Calculated properties

TiSn (I4/mmm, tetragonal) by r2SCAN => volume 21.6 Å³/atom
GeSi<sub>4</sub>C (Imm2, orthorhombic), uniaxially strained by +2.4% along [010], zero transverse strain by GFN1-xTB (tight binding) => energy relative to the unstrained cell 6.324 meV/atom, uniaxial stress, positive in tension 4.455 GPa
bismuth oxytelluride (I4/mmm, tetragonal) by HSE12s => theoretical smallest direct gap 1.698 eV
niobium pentoxide (Pmma, orthorhombic), under biaxial strain of +2% in the (001) plane, other dimensions fixed by PBEsol => mean electron effective mass 0.54 m_e; vs experiment: unstrained Nb2O5 (phase not stated): electron mass 3 m_e (density-of-states)
Li<sub>2</sub>NbVSe<sub>4</sub> (P-6m2, hexagonal) by r2SCAN => elastic constant C33 114.5 GPa, elastic constant C44 43.39 GPa, Poisson's ratio (Hill average) 0.215, longitudinal speed of sound in a polycrystal 4.964 km/s, transverse speed of sound in a polycrystal 2.992 km/s, elastic Debye temperature 378.1 K
RhCo<sub>3</sub>Ag<sub>3</sub>Cu (P-4m2, tetragonal), (110)-plane biaxial strain: -0.75% by PBEsol => volume 13.2 Å³/atom
Ti<sub>4</sub>CoHg<sub>3</sub> (P4/mmm, tetragonal), using the Ti<sub>4</sub>CoZn<sub>3</sub> cell parameters by HSE06 => density of states within about 0.2 eV of the Fermi level 0.761 states/eV per atom
Cs2TiClBr5 (I4mm), on the lattice of Cs2HfClBr5 by r2SCAN => elastic constant C33 14.68 GPa, elastic constant C44 6.61 GPa, Poisson's ratio (Hill average) 0.251, longitudinal speed of sound in a polycrystal 2.039 km/s, transverse speed of sound in a polycrystal 1.175 km/s, elastic Debye temperature 117.8 K